DFT results

Task: estimate the HISS result for trigonal Rh2Pt7 (No. 162).
Answer: theoretical bandgap energy 0.00 eV

Q: What does rMS-RPBEl give for monoclinic Au3GaSbBi (No. 11) (lattice fixed to that of Au3InSbBi)?
A: The theoretical bandgap energy is 0.00 eV.

Task: estimate the BLYP result for Sn2SiGe2 (R3m) (-2.4% biaxial strain in the (0001) plane).
Answer: theoretical bandgap energy 0.00 eV

Task: estimate the HISS result for monoclinic Ti4S2Te3Se3 (No. 6).
Answer: theoretical bandgap energy 0.77 eV